Calculated properties

[DD-PBE0 on HSE06 geometries] monoclinic HfO2 (space group P21/c), N(i)-Zr(Hf), charge +2, spin 1/2, about C1 symmetry, nucleus: Hf with 7 O at 2.02 to 2.24 Å and 1 N at 2.59 Å, 2.59 Å from the atom with the most spin (remark: the isotropic part lacks core polarization): Hf-177 isotropic HFCC = 11.8 MHz, dipolar ¹⁷⁷Hf hyperfine coupling constant T (A∥ = a_iso + 2T) = 0.85 MHz